## Y₁₂Ni₆Si (space group Im3̄)
r2SCAN meta-GGA results
average nickel spin moment with its induced spin polarisation included: 0.24 Bohr magnetons